DFT results

gaseous Te(SiH3), name: (silyl)tellurium by binary-encounter-Bethe (BEB) theory on Hartree-Fock orbitals with an ωB97M-V threshold (remark: not checked against measurements) -> electron-impact TICS at 10 eV 0.379 Å², electron-impact TICS at 12 eV 1.33 Å², electron-impact TICS at 15 eV 3.02 Å², electron-impact TICS at 20 eV 5.49 Å², electron-impact TICS at 30 eV 8.39 Å², electron-impact TICS at 50 eV 9.84 Å²
alpha-Al$_{2}$O$_{3}$ in #167, oxygen–carbon complex (O$_\text{i}$–C$_\text{Al}$), charge 0, spin 1/2, about C1 symmetry, nucleus: Al with 6 O at 1.80 to 2.02 Å, 1.86 Å from the atom with the most spin by PBEsol on HSE06 geometries (remark: this charge is never the stable one) -> atomic spin population (Voronoi partitioning) -0.002 electrons